Simulation summary

Cu-for-Si substitution at the (211) twin boundary in C11b WSi$_{2}$, site of lowest segregation energy, one solute atom per 0.85 nm² | DFT (r2SCAN) | shortest Cu-Si distance from the solute: 2.41 Å | shortest Cu-W distance from the solute: 2.74 Å | Bader charge of the Cu solute: -0.01 e | Voronoi volume of the Cu solute: 15.1 Å³